Simulation summary

r2SCAN+rVV10 predicts that a C atom (bonded to 3 H and C) of intact adsorbed AlH3(NEtMe2) on (101) surface of α-cristobalite SiO$_2$ with a single-silanol density of 4.9 nm⁻² (adsorbed at an areal density of 0.61/nm²) has a d(C–H) of 1.09 Å, a d_C-C of 1.51 Å and a height z (z = 0 at the top heavy atom of the adsorbate-free surface) of 1.5 Å.

r2SCAN+rVV10 predicts that a C atom (in C2H5; bonded to 3 H and C) of reacted AlEt3 (split into C4H10AlCl (with Cl from the slab, with no bond to the surface) and C2H5 (on Si)) on Si(100)-(2×1):Cl with Cl–Si–Si–Cl dimers (adsorbed at an areal density of 0.85/nm²) (remark: other products may be lower) has a d(C–H) of 1.09 Å, a d_C-C of 1.52 Å and a height z (z = 0 at the top heavy atom of the adsorbate-free surface) of 0.3 Å.

r2SCAN+rVV10 predicts that a C atom (in C7H9Ru; bonded to H, 2 C and Ru; one of 4 alike) of the adsorbed product of the step O-H* + Ru(EtCp)2 → O-Ru(EtCp)* + EtCpH on hydroxylated (0001) surface of α-Al$_2$O$_3$ with a bridging OH density of 15.3 nm⁻² (adsorbed at an areal density of 0.73/nm²) (remark: the product may have lower forms) has a d(C–H) of 1.08 Å, a d_C-C of 1.44 Å, a d(C–Ru) of 2.09 Å and a height z (z = 0 at the top heavy atom of the adsorbate-free surface) of 3.1 Å.